{"compound": "amorphous InGaZnO4", "system": "Ga atom (neighbours O at 1.83, 1.84, 1.89 and 1.94 Å; nearest metal Ga at 2.95 Å; 4.51 Å from the defect) at an O vacancy (charge +1; the missing O was bonded to 2 In and 1 Zn; nearest metals In at 1.9 Å, In at 2.2 Å, Zn at 2.5 Å, Ga at 3.4 Å and Ga at 3.6 Å)", "method": "LAK on r2SCAN geometries", "remark": "a learned potential made the glass; this form is never the stable one in HSE06", "s-orbital spin population in the atom's PAW sphere [electrons]": 0.002, "l = 1 projected spin population in the atom's PAW augmentation sphere [electrons]": 0.004, "d-orbital spin population in the atom's PAW sphere [electrons]": 0.002}